Simulation summary

hybrid DFT (HSE06) gives SnAl2MgO6 [R3] a volume of 9.7 Å³/atom.

rVV10 predicts that Ti2ZrHfS4Se4 [C2/m] has an energy of formation of -1.35 eV/atom.

hybrid DFT (HSE06) gives a Bi dopant on a Pd site (site 2 of 2) in D022 InPd3 (1 in 24) a density of states within about 0.4 eV of the Fermi level of 0.289 states/eV per atom.

DFT (r2SCAN) predicts that the BiYBa(001) surface [I4/mmm] (9.1 Å film) has a work function of 1.98 eV.